First-principles data

We ran MACE-MPA-0 (machine-learned potential) on a platinum dopant on a palladium site (Pt_Pd) in ullmannite-type PdSbTe (1 out of 8) and found that its substitution energy E_sub is -0.15 eV.
We ran r²SCAN on a bismuth dopant on a lead site (Bi_Pb) (8-fold site) in α-V2Pb3O8 (1 out of 6) (remark: doubtful: it includes the strain energy of another functional's geometry) and found that its substitution energy E_sub is 1.86 eV.
When Fe substituting for Cu in fluorite-type Al2Cu in Fm-3m (1 in 8) is calculated with GGA-PBEsol, the substitution energy E_sub is 0.41 eV.
When a bromine dopant on a selenium site (Br_Se) in MoTiSe2Te2 in P-6m2, No. 187 (1 in every 8, with -0.8% equibiaxial strain parallel to (0001) in the ordered crystal's frame) is calculated with DFT-LDA (remark: doubtful: it includes the strain energy of another functional's geometry), the substitution energy E_sub is 0.68 eV.
When an aluminum dopant on a zinc site (Al_Zn) in ZnCdMg4O6 in P-3m1, No. 164 (1 out of 4) is calculated with PET-OMat-S (machine-learned potential), the substitution energy E_sub is -2.22 eV.
When a magnesium dopant on an aluminum site (Mg_Al) in chalcopyrite AlCuTe2 (1 out of 8) is calculated with SevenNet-l3i5 (machine-learned potential), the substitution energy E_sub is -0.42 eV.
When an oxygen dopant on a nitrogen site (O_N) (site 5 of 8) in ordered Ge1.5Si1.5N4 in Cc, No. 9 (1 out of 16) is calculated with DFT-LDA (remark: doubtful: it includes the strain energy of another functional's geometry), the substitution energy E_sub is -0.18 eV.
We ran PET-OMat-S (machine-learned potential) on Se substituting for P (site 2 of 3) in Nb4AsP3 in Cc (1 in 12) and found that its substitution energy E_sub is 0.50 eV.
We ran PET-OMat-S+D3(BJ) (machine-learned potential) on Sr substituting for Ba in BaSnS2 in P21/c (1 in 8) and found that its substitution energy E_sub is -0.01 eV.
We ran r²SCAN on a scandium dopant on a zirconium site (Sc_Zr) in ZrBeB in P-6m2, No. 187 (1 out of 8) and found that its substitution energy E_sub is 0.88 eV.
We ran MACE-MPA-0+D3(BJ) (machine-learned potential) on a gold dopant on a nickel site (Au_Ni) in Bi2NiPdY2 in R3m, No. 160 (1 out of 4) and found that its substitution energy E_sub is 0.03 eV.
We ran DFT-LDA on Ge substituting for As (site 3 of 7) in In3GaAl3As7 in Cm (1 in 21) (remark: doubtful: it includes the strain energy of another functional's geometry) and found that its substitution energy E_sub is 1.20 eV.